When a germanium substitutional on iron in LiLa2FeO6 (R-3) (1 of 4 replaced) is calculated with N12 (remark: not the ground state), the ΔE_sub is -0.78 eV.
We ran PBEsol on a tin substitutional on lithium (site 1 of 3) in Li7TaO6 (R3) (1 of 14 replaced) and found that its ΔE_sub is 5.55 eV.
We ran r2SCAN on a platinum substitutional on nickel in CaNi4Sn2 (I4/mcm) (1 of 16 replaced) and found that its ΔE_sub is -0.66 eV.
We ran BEEF-vdW on Ga substituting for Si in Cu2FeSiSe4 (Fmm2) (1 in 4) (remark: doubtful: it includes the strain energy of another functional's geometry) and found that its ΔE_sub is -0.45 eV.
When an antimony substitutional on palladium (11-fold site) in Pd2Ge (P31m) (1 of 18 replaced) is calculated with HSE06, the ΔE_sub is 2.26 eV.
When a gallium substitutional on aluminum in NbRu3Al2 (P4/mmm) (1 of 8 replaced) is calculated with PBEsol, the ΔE_sub is 0.60 eV.
We ran MS-B86bl on C substituting for N in MgTaN2 (I41/amd) (1 in 16) (remark: doubtful: it includes the strain energy of another functional's geometry) and found that its ΔE_sub is 1.81 eV.
When a molybdenum substitutional on tungsten (next to 2 S and 4 Se) in W3ReSSe7 (P1) (1 of 6 replaced) is calculated with optB88-vdW (remark: doubtful: it includes the strain energy of another functional's geometry), the ΔE_sub is -0.43 eV.